DFT results

zinc-blende GeC (F-43m) | DFT-PBEsol | Hill shear modulus: 151.2 GPa | aggregate Young's modulus Y (VRH): 357.1 GPa | elastic constant C11: 328.1 GPa | elastic constant C12: 115.6 GPa | elastic constant C44: 191.5 GPa
hexagonal YGaO3 (P63cm) | SevenNet-l3i5 (machine-learned potential) | Hill shear modulus: 69.15 GPa | aggregate Young's modulus Y (VRH): 180.7 GPa | elastic constant C11: 211.0 GPa | elastic constant C12: 100.0 GPa | elastic constant C13: 132.4 GPa | elastic constant C33: 277.2 GPa
VTaAsP (No. 44) | PET-OMat-S (machine-learned potential) | Hill shear modulus: 92.39 GPa | aggregate Young's modulus Y (VRH): 233.0 GPa | νH: 0.261 | polycrystalline longitudinal elastic wave velocity vl: 5.648 km s⁻¹ | transverse elastic wave velocity in the polycrystal: 3.213 km s⁻¹ | Debye temperature from elastic wave velocities: 424.9 K
Mo2WNbSi8 (No. 119) | PET-OMAD-S (machine-learned potential) | Hill shear modulus: 149.2 GPa | aggregate Young's modulus Y (VRH): 356.2 GPa | elastic constant C11: 402.3 GPa | elastic constant C12: 59.31 GPa | elastic constant C13: 96.53 GPa | elastic constant C33: 442.7 GPa
Pb3La (No. 221) | MACE-MPA-0 (machine-learned potential) | Hill shear modulus: 19.54 GPa | aggregate Young's modulus Y (VRH): 51.86 GPa | elastic constant C11: 66.75 GPa | elastic constant C12: 41.49 GPa | elastic constant C44: 26.18 GPa | νH: 0.327
palladium(II) selenide (No. 84) | MACE-MPA-0 (machine-learned potential) | Hill shear modulus: 23.36 GPa | aggregate Young's modulus Y (VRH): 64.31 GPa | elastic constant C11: 115.0 GPa | elastic constant C12: 70.69 GPa | elastic constant C13: 68.87 GPa | elastic constant C33: 138.3 GPa
2H-indium arsenide | WC (remark: doubtful) | Hill shear modulus: 23.10 GPa | aggregate Young's modulus Y (VRH): 60.83 GPa | elastic constant C11: 88.09 GPa | elastic constant C12: 46.03 GPa | elastic constant C13: 30.81 GPa | elastic constant C33: 106.9 GPa; vs measured: InAs (F-43m): shear modulus 28 GPa, Young's modulus 74 GPa
half-Heusler ScNiBi (F-43m) | PBEsol+U | Hill shear modulus: 58.30 GPa | aggregate Young's modulus Y (VRH): 146.9 GPa | elastic constant C11: 190.5 GPa | elastic constant C12: 57.90 GPa | elastic constant C44: 53.51 GPa | νH: 0.260
Sn2Sr (No. 212) | PET-MAD-S 1.6 (machine-learned potential) | Hill shear modulus: 5.09 GPa | aggregate Young's modulus Y (VRH): 14.62 GPa | elastic constant C11: 45.28 GPa | elastic constant C12: 33.79 GPa | elastic constant C44: 4.70 GPa | νH: 0.435
Zn2FeLa (No. 123) | PET-OMat-S (machine-learned potential) (remark: not the ground state) | Hill shear modulus: 17.97 GPa | aggregate Young's modulus Y (VRH): 49.32 GPa | elastic constant C11: 64.80 GPa | elastic constant C12: 62.47 GPa | elastic constant C13: 55.41 GPa | elastic constant C33: 116.0 GPa
cubic CsGeCl3 (Pm-3m) | PET-OMat-S (machine-learned potential) | Hill shear modulus: 13.89 GPa | aggregate Young's modulus Y (VRH): 35.54 GPa | elastic constant C11: 53.96 GPa | elastic constant C12: 13.32 GPa | elastic constant C44: 10.72 GPa | νH: 0.280
In4YN5 (No. 87) | PET-OMAD-S (machine-learned potential) | Hill shear modulus: 94.52 GPa | aggregate Young's modulus Y (VRH): 236.8 GPa | elastic constant C11: 282.0 GPa | elastic constant C12: 103.8 GPa | elastic constant C13: 103.3 GPa | elastic constant C33: 252.2 GPa
RbTlTe2 (P63/mmc) | DFT-PBEsol | Hill shear modulus: 5.36 GPa | aggregate Young's modulus Y (VRH): 15.03 GPa | elastic constant C11: 30.90 GPa | elastic constant C12: 27.13 GPa | elastic constant C13: 16.94 GPa | elastic constant C33: 44.94 GPa
CuAsO (No. 62) | SevenNet-l3i5 (machine-learned potential) | Hill shear modulus: 16.15 GPa | aggregate Young's modulus Y (VRH): 44.56 GPa | νH: 0.379 | polycrystalline longitudinal elastic wave velocity vl: 3.799 km s⁻¹ | transverse elastic wave velocity in the polycrystal: 1.676 km s⁻¹ | Debye temperature from elastic wave velocities: 229.0 K
YLaSi2O7 (C2) | DFT-PBE | Hill shear modulus: 45.84 GPa | aggregate Young's modulus Y (VRH): 122.4 GPa | νH: 0.335 | polycrystalline longitudinal elastic wave velocity vl: 6.593 km s⁻¹ | transverse elastic wave velocity in the polycrystal: 3.281 km s⁻¹
PdCoFe2 (No. 65) | PET-OMat-S (machine-learned potential) | Hill shear modulus: 50.82 GPa | aggregate Young's modulus Y (VRH): 138.6 GPa
Pb2RbAsBr2 (No. 187) | PET-OMat-S (machine-learned potential) | Hill shear modulus: 10.46 GPa | aggregate Young's modulus Y (VRH): 27.51 GPa | elastic constant C11: 35.40 GPa | elastic constant C12: 21.15 GPa | elastic constant C13: 15.66 GPa | elastic constant C33: 48.55 GPa
Ta2HfC3 (No. 139) | MACE-MPA-0 (machine-learned potential) | Hill shear modulus: 231.0 GPa | aggregate Young's modulus Y (VRH): 566.0 GPa | elastic constant C11: 645.6 GPa | elastic constant C12: 230.8 GPa | elastic constant C13: 155.7 GPa | elastic constant C33: 713.9 GPa
rock-salt lithium iodide | DFT-r2SCAN | Hill shear modulus: 13.92 GPa | aggregate Young's modulus Y (VRH): 34.17 GPa | elastic constant C11: 35.36 GPa | elastic constant C12: 13.63 GPa | elastic constant C44: 16.43 GPa; vs measured: shear modulus 10.89 GPa (NaCl structure, polycrystal, 298 K, Voigt-Reuss-Hill average of single-crystal constants, from single-crystal elastic constants), Young's modulus 27.45 GPa (NaCl structure, polycrystal, 298 K, Voigt-Reuss-Hill average of single-crystal constants, from single-crystal elastic constants), C11 29.07 GPa (NaCl structure, single crystal, 298 K, adiabatic, ultrasonic), C12 14 GPa (rock salt, single crystal), C44 13.5 GPa (single crystal, 298 K)
AlCuAg (No. 160) | PET-OMAD-S (machine-learned potential) | Hill shear modulus: 43.72 GPa | aggregate Young's modulus Y (VRH): 116.3 GPa | elastic constant C11: 167.5 GPa | elastic constant C12: 86.00 GPa | elastic constant C13: 82.74 GPa | elastic constant C33: 193.9 GPa
h-scandium nitride | DFT-PBEsol | Hill shear modulus: 70.82 GPa | aggregate Young's modulus Y (VRH): 186.8 GPa | νH: 0.319
TaZrSiGe (No. 6) | PET-MAD-S 1.6 (machine-learned potential) | Hill shear modulus: 81.37 GPa | aggregate Young's modulus Y (VRH): 207.6 GPa
Y2HfSiO7 (Cm) | MACE-MPA-0 (machine-learned potential) | Hill shear modulus: 36.29 GPa | aggregate Young's modulus Y (VRH): 97.71 GPa | νH: 0.346 | polycrystalline longitudinal elastic wave velocity vl: 5.542 km s⁻¹ | transverse elastic wave velocity in the polycrystal: 2.688 km s⁻¹ | Debye temperature from elastic wave velocities: 365.3 K
Al7Ag (No. 47) | MACE-MPA-0 (machine-learned potential) | Hill shear modulus: 23.82 GPa | aggregate Young's modulus Y (VRH): 65.12 GPa
TiCo4Ni3Si4 (Pm) | PET-OMat-S (machine-learned potential) | Hill shear modulus: 62.86 GPa | aggregate Young's modulus Y (VRH): 170.2 GPa
Cd4SSeTe2 (No. 156) | DFT-PBE | Hill shear modulus: 13.81 GPa | aggregate Young's modulus Y (VRH): 37.21 GPa | elastic constant C11: 59.87 GPa | elastic constant C12: 32.70 GPa | elastic constant C13: 28.01 GPa | elastic constant C33: 69.07 GPa
cubic FeVSb, at the lattice parameters of NbFeSb | PBE+U (remark: doubtful) | Hill shear modulus: 42.35 GPa | aggregate Young's modulus Y (VRH): 113.1 GPa | elastic constant C11: 164.2 GPa | elastic constant C12: 90.21 GPa | elastic constant C44: 46.35 GPa | maximum spin magnetic moment on a single atom: 2.730 μB
SnAl4MgN6 (No. 8) | PET-OMAD-S (machine-learned potential) | Hill shear modulus: 92.57 GPa | aggregate Young's modulus Y (VRH): 234.7 GPa | νH: 0.268 | polycrystalline longitudinal elastic wave velocity vl: 8.511 km s⁻¹ | transverse elastic wave velocity in the polycrystal: 4.794 km s⁻¹ | Debye temperature from elastic wave velocities: 703.3 K
AlBP2 (No. 187) | PBE+D3(BJ) (remark: doubtful) | Hill shear modulus: 23.82 GPa | aggregate Young's modulus Y (VRH): 62.36 GPa | elastic constant C11: 232.0 GPa | elastic constant C12: 144.0 GPa | elastic constant C13: 1.53 GPa | elastic constant C33: 24.27 GPa
GaIn2N2As (No. 44) | DFT-r2SCAN (remark: doubtful) | Hill shear modulus: 51.69 GPa | aggregate Young's modulus Y (VRH): 134.4 GPa | νH: 0.300 | empirical Vickers hardness estimate: 7.806 GPa | polycrystalline longitudinal elastic wave velocity vl: 5.331 km s⁻¹ | transverse elastic wave velocity in the polycrystal: 2.850 km s⁻¹
cubic diamond (carbon) | optB86b-vdW | Hill shear modulus: 514.9 GPa | aggregate Young's modulus Y (VRH): 1108 GPa | elastic constant C11: 1046 GPa | elastic constant C12: 130.9 GPa | elastic constant C44: 557.2 GPa; vs measured: shear modulus 535.7 GPa (diamond, 298 K, isotropic average), Young's modulus 1141 GPa (diamond, indenter tip), C11 1076 GPa (diamond, 300 K), C12 125 GPa (diamond, 300 K), C44 577 GPa (cubic, single crystal)
Zr2MgO5 (No. 63) | SevenNet-0 (machine-learned potential) | Hill shear modulus: 54.77 GPa | aggregate Young's modulus Y (VRH): 145.0 GPa | νH: 0.324 | polycrystalline longitudinal elastic wave velocity vl: 7.013 km s⁻¹ | transverse elastic wave velocity in the polycrystal: 3.581 km s⁻¹ | Debye temperature from elastic wave velocities: 496.4 K